Simulation summary

| formula | space group | system | theory | remark | result |
|---|---|---|---|---|---|
| cleavage of the TaBr3–Cl bond in gas-phase TaClBr3 | - | - | PBE0-D3(BJ)//ωB97X-D3(BJ) | not checked against measurements; a ground state's spin is unsure | bond dissociation energy at 0 K 4.48 eV |
| gas-phase dissociation SiF3(OMe)⁻ → SiF3⁻ + OCH3 | - | - | ωB97M-V//ωB97X-D3(BJ) | not checked against measurements; the ion is at best metastable | dissociation energy at 0 K 2.08 eV |
| Ge–Si scission by 2 HF(aq) in the Ge(SiH3)(OH)2-SiH3 cluster representing SiGe | - | microsolvated by 3 additional H2O, c(preassociated etchant) = 1 mol/L, direct path without an adduct | PBE0-D3(BJ)/SMD//B3LYP-D4 | this method missed its lab check | Gibbs energy of the reactant complex relative to the separated reactants (25 °C) 14.2 kJ/mol; Gibbs energy of the first transition state relative to the separated reactants (Ge-F forms and Ge-Si breaks, 25 °C) 148.6 kJ/mol; Gibbs energy of the intermediate relative to the separated reactants (with the bond broken and a new group on the center, 25 °C) 142.4 kJ/mol; Gibbs energy of the product complex relative to the separated reactants (25 °C) 3.2 kJ/mol |
| ordered Hf0.5Zr0.5O2 | Pc | C–vacancy complex (C_O–V_O), polar orthorhombic phase, Hf and Zr in alternate (001) planes, charge +3, spin 1/2, on the O site with 1 Hf and 2 Zr at a mean 2.11 Å and the O site with 2 Hf and 1 Zr at a mean 2.11 Å, about C1 symmetry, nucleus: C with 1 O at 1.40 Å, 2 Hf at 2.19 to 2.42 Å and 1 Zr at 2.27 Å, part of the defect and with the most spin | r2SCAN on HSE06 geometries | - | net spin on the atom (in its Voronoi cell) 0.653 electrons |